Computed values

Crystal  Space group  Functional  Transport spin polarization (negative if minority spins dominate) [%]  rms Fermi velocity [10⁵ m/s]  Lowest plasma frequency ωp along any direction [eV]  ρλ figure of merit [10⁻¹⁶ Ω m²]  Best-axis resistivity scaling figure of merit ρ0 × λ [10⁻¹⁶ Ω m²]  Intraband plasma frequency maximised over crystal directions [eV]
Nd₂SbTe₃  Pccm, #49  r²SCAN+rVV10  0.0  13.12  0.58  31.9  20.5  5.92